r2SCAN (VASP) run on cubic aluminum (Al) (Fm-3m), interstitial fluorine at a coherent (111) twin boundary finished: Bader charge of F at the lowest-energy site in the fault = -1.1 e, d_min(F–Al) at the minimum-energy site in the fault = 1.997 Å, Bader charge of F far from the fault = -1.1 e, distance from F to its nearest Al neighbor in the bulk-like region far from the fault = 1.995 Å, relaxation volume Ω_rel in the bulk-like region distant from the fault = 13.2 Å³
r2SCAN on r2SCAN+rVV10 geometries run on α-cristobalite SiO2(101) with 4.9 single silanols per nm², F atom (bonded to Ta; F-Ta 1.87 Å; one of 4 alike) of intact adsorbed TaF5, coverage 0.61 per nm² finished: initial-state Bader charge of F (no core hole) = -0.63 e, final-state Bader charge of F, including the core-hole charge = 0.07 e, increase in the adsorbate's Bader electron population with the core hole (an overestimate of the charge transfer) = 0.07
r2SCAN on r2SCAN+rVV10 geometries run on clean Rh(111), F atom (bonded to 3 Rh of the surface) of adsorbed atomic F, surface coverage 1.01 nm⁻² finished: initial-state Bader charge of F (no core hole) = -0.63 e, final-state Bader charge of F, including the core-hole charge = -0.05 e, increase in the adsorbate's Bader electron population with the core hole (an overestimate of the charge transfer) = 0.42
r2SCAN on r2SCAN+rVV10 geometries run on non-crystalline Al2O3 carrying 7.2 OH per nm² of surface, F atom (bonded to Al of the surface) of reacted MoF6 (split into F5MoO (with O from the slab, with no bond to the surface) and F (on Al)), surface coverage 0.90 nm⁻² (remark: one small patch, and a learned potential made the glass; the surface is metastable, as it has a lower form; includes a rearrangement of the slab; other products may be lower) finished: initial-state Bader charge of F (no core hole) = -0.86 e, final-state Bader charge of F, including the core-hole charge = 0.00 e, increase in the adsorbate's Bader electron population with the core hole (an overestimate of the charge transfer) = 0.12
r2SCAN on r2SCAN+rVV10 geometries run on fluorinated bixbyite Y2O3(111) with a surface F density of 9.3 × 10¹⁴ cm⁻², surface F atom (bonded to 4 Y; 1.6 Å below the surface's top heavy atom) (remark: one of several forms of this termination) finished: initial-state Bader charge of F (no core hole) = -0.83 e, final-state Bader charge of F, including the core-hole charge = -0.06 e
r²SCAN run on single F atom inserted into amorphous TiN, in one cell, at the highest saddle of the easiest endless path, with nearby atoms Ti 2.03, Ti 2.03, Ti 2.09, N 2.23 Å away (remark: a learned potential made the glass) finished: net Bader charge of the fluorine atom = -0.79 e, approximate partial atomic volume of fluorine = 11.3 Å³, maximum atomic displacement in the host (occurring for N) = 0.76 Å
r2SCAN on r2SCAN+rVV10 geometries run on non-crystalline HfO2 carrying 6.7 OH per nm² of surface, F atom (bonded to Cl; one of 2 alike) of intact adsorbed ClF3, surface coverage 0.84 nm⁻² (remark: one small patch, and a learned potential made the glass; at best metastable, as a reacted form is lower) finished: initial-state Bader charge of F (no core hole) = -0.46 e, full span of initial-state F 1s XPS shifts within the set of like atoms (highest − lowest) = 0.27 eV
r2SCAN on r2SCAN+rVV10 geometries run on Ru(0001)-(2×2) with 0.25 ML of O in hcp sites, F atom (in CF; bonded to C) of reacted CF2 (split into CF (on Ru) and F (on Ru)), surface coverage 0.99 nm⁻² (remark: other products may be lower) finished: initial-state Bader charge of F (no core hole) = -0.63 e, final-state Bader charge of F, including the core-hole charge = 0.02 e, increase in the adsorbate's Bader electron population with the core hole (an overestimate of the charge transfer) = 0.80
r2SCAN on r2SCAN+rVV10 geometries run on TiN(111) covered by 2/3 ML O + 1/3 ML OH, both on the N sites that continue the bulk lattice, F atom (bonded to Ti of the surface) of adsorbed atomic F, surface coverage 1.08 nm⁻² (remark: an idealized termination; a bond of the surface opens) finished: initial-state Bader charge of F (no core hole) = -0.65 e
r2SCAN on r2SCAN+rVV10 geometries run on clean Mo(110), F atom (in CF; bonded to C) of reacted CF2 (split into CF (on Mo) and F (on Mo)), surface coverage 0.89 nm⁻² (remark: other products may be lower) finished: initial-state Bader charge of F (no core hole) = -0.66 e, final-state Bader charge of F, including the core-hole charge = -0.01 e, increase in the adsorbate's Bader electron population with the core hole (an overestimate of the charge transfer) = 0.79
r2SCAN on r2SCAN+rVV10 geometries run on bare AlN (10-10) substrate, F atom (in CF; bonded to C) of reacted CF2 (split into CF (on Al and N) and F (on Al)), surface coverage 1.08 nm⁻² (remark: other products may be lower) finished: initial-state Bader charge of F (no core hole) = -0.67 e, final-state Bader charge of F, including the core-hole charge = 0.03 e, increase in the adsorbate's Bader electron population with the core hole (an overestimate of the charge transfer) = 0.42
r²SCAN run on rutile stannic oxide, Zn-F pair (ZnSn–FO), charge -1, atom: F with 2 Sn at 2.10 to 2.13 Å, 1 Zn at 2.37 Å and 1 O at 2.67 Å, part of the defect finished: ground-state partial charge on fluorine from Bader analysis = -0.78 e
r2SCAN on r2SCAN+rVV10 geometries run on bare NiAl (110) substrate, F atom (bonded to C; one of 3 alike) of intact adsorbed CF3, surface coverage 1.08 nm⁻² (remark: at best metastable, as a reacted form is lower) finished: initial-state Bader charge of F (no core hole) = -0.69 e, final-state Bader charge of F, including the core-hole charge = 0.03 e, increase in the adsorbate's Bader electron population with the core hole (an overestimate of the charge transfer) = 0.30, full span of initial-state F 1s XPS shifts within the set of like atoms (highest − lowest) = 0.06 eV
r2SCAN on r2SCAN+rVV10 geometries run on bare RuAl (110) substrate, F atom (bonded to Ti) of intact adsorbed TiF4, surface coverage 1.00 nm⁻² finished: initial-state Bader charge of F (no core hole) = -0.64 e, final-state Bader charge of F, including the core-hole charge = 0.02 e, increase in the adsorbate's Bader electron population with the core hole (an overestimate of the charge transfer) = 0.62
r²SCAN run on single F atom inserted into amorphous Ti42Si8N50, in one cell, at the highest saddle of the easiest endless path, with nearby atoms Ti 2.01, Ti 2.03, Ti 2.07, N 2.30, Ti 2.49 Å away (remark: a learned potential made the glass) finished: net Bader charge of the fluorine atom = -0.81 e, approximate partial atomic volume of fluorine = 4.3 Å³, maximum atomic displacement in the host (occurring for N) = 0.84 Å
r²SCAN run on single F atom inserted into amorphous Ti35Al15N50, in one cell, at the highest saddle of the easiest endless path, with nearby atoms Al 1.82, Ti 2.06, Ti 2.26, Ti 2.30, Ti 2.49, Ti 2.60 Å away (remark: a learned potential made the glass) finished: net Bader charge of the fluorine atom = -0.92 e, approximate partial atomic volume of fluorine = 7.7 Å³, change in the cell's magnetic moment on adding F = -0.03 μB, maximum atomic displacement in the host (occurring for Ti) = 0.38 Å
r2SCAN on r2SCAN+rVV10 geometries run on clean Cu(111), F atom (bonded to 2 Cu of the surface) of intact adsorbed IF5, surface coverage 1.14 nm⁻² (remark: partly dissociated, with a bond stretched by over 18%) finished: initial-state Bader charge of F (no core hole) = -0.71 e, final-state Bader charge of F, including the core-hole charge = -0.07 e, increase in the adsorbate's Bader electron population with the core hole (an overestimate of the charge transfer) = 0.51
r2SCAN on r2SCAN+rVV10 geometries run on clean NiSi(010) (Pnma setting, b the shortest axis), F atom (bonded to C; one of 6 alike) of intact adsorbed hexafluorobutadiene, surface coverage 0.89 nm⁻² (remark: the thin slab distorts; the surface is metastable, as it has a lower form; at best metastable, as a reacted form is lower) finished: initial-state Bader charge of F (no core hole) = -0.67 e, final-state Bader charge of F, including the core-hole charge = 0.03 e, increase in the adsorbate's Bader electron population with the core hole (an overestimate of the charge transfer) = 0.42, full span of initial-state F 1s XPS shifts within the set of like atoms (highest − lowest) = 0.69 eV
r2SCAN on r2SCAN+rVV10 geometries run on gaseous tetrakis(trifluorophosphine)nickel (Ni(PF3)4), F atom (bonded to P; one of 12 alike), one molecule in free space finished: initial-state Bader charge of F (no core hole) = -0.80 e, final-state Bader charge of F, including the core-hole charge = -0.02 e
r²SCAN run on ZnO (P63mc), F on O's site at the I2 stacking fault on (0001), charge +1 finished: fluorine Bader net charge at the nearest site to the fault plane = -0.80 e, distance between fluorine and its closest atom, for F on the site nearest the fault plane = 2.166 Å, Bader charge of F far from the fault = -0.81 e, shortest bond length of F in the bulk-like region away from the fault = 2.164 Å
r2SCAN on r2SCAN+rVV10 geometries run on Si(100)-(2×1), with one Cl on each dimer atom, F atom (in F4Hf; bonded to Hf, and to Si of the surface) of reacted HfF4 (turned into ClF4Hf (with Cl from the slab, on Si)), coverage 0.85 per nm² (remark: other products may be lower) finished: initial-state Bader charge of F (no core hole) = -0.87 e, final-state Bader charge of F, including the core-hole charge = -0.09 e, increase in the adsorbate's Bader electron population with the core hole (an overestimate of the charge transfer) = 0.22
r2SCAN on r2SCAN+rVV10 geometries run on clean Ir(111), F atom (in F5Mo; bonded to Mo, and to Ir of the surface; one of 2 alike) of the adsorbed product of the step MoF6 → MoF5* + F*, surface coverage 0.98 nm⁻² (remark: the product may have lower forms) finished: initial-state Bader charge of F (no core hole) = -0.63 e, final-state Bader charge of F, including the core-hole charge = -0.02 e, increase in the adsorbate's Bader electron population with the core hole (an overestimate of the charge transfer) = 0.60
r2SCAN on r2SCAN+rVV10 geometries run on Si3N4 (amorphous, 4.3 NH2 + 4.3 NH per nm²), F atom (in C5HF6O2, which has no bond to the surface; bonded to C; one of 6 alike) of reacted hexafluoroacetylacetone (enol) (split into C5HF6O2 (with no bond to the surface) and H (on N)), surface coverage 0.86 nm⁻² (remark: one small patch, and a learned potential made the glass; the surface is metastable, as it has a lower form; other products may be lower) finished: initial-state Bader charge of F (no core hole) = -0.67 e, final-state Bader charge of F, including the core-hole charge = 0.07 e, increase in the adsorbate's Bader electron population with the core hole (an overestimate of the charge transfer) = 0.06, full span of initial-state F 1s XPS shifts within the set of like atoms (highest − lowest) = 0.15 eV
r2SCAN on r2SCAN+rVV10 geometries run on ZrO2(-111) (monoclinic, hydroxylated, bridging OH at 4.5 nm⁻²), F atom (bonded to C; one of 6 alike) of intact adsorbed hexafluoroacetylacetone (enol), surface coverage 0.75 nm⁻² (remark: at best metastable, as a reacted form is lower; a bond of the surface opens) finished: initial-state Bader charge of F (no core hole) = -0.66 e, final-state Bader charge of F, including the core-hole charge = 0.07 e, increase in the adsorbate's Bader electron population with the core hole (an overestimate of the charge transfer) = 0.15, full span of initial-state F 1s XPS shifts within the set of like atoms (highest − lowest) = 0.18 eV